Simulation summary

ScTaMoIr (F-43m), on the lattice of TiTaMoIr; HSE; calculated energy gap 0.0 eV
Rh-Cu compound RhCu (P3m1), external pressure of 2 GPa; GGA-PBEsol; calculated energy gap 0.0 eV
zinc chromium nickel oxide (Zn₅CrNi₂O₈) (P4/mmm); HSE; calculated energy gap 0.0 eV
CuSiAsS (R3m); TASK; calculated energy gap 0.7 eV
SiCl4 (I-43m), at 2 GPa; LDA (VWN); calculated energy gap 5.3 eV
SOI₂ (P2₁/c), external pressure of 1 GPa; CAM-B3LYP; calculated energy gap 4.6 eV
barium nickel fluoride (BaNiF₆) (R3̄m); GGA-PBEsol; calculated energy gap 1.3 eV
Hg₄ZnSeTe₄ (R3m), in the Cd₄ZnSeTe₄ lattice; r²SCANh; calculated energy gap 0.0 eV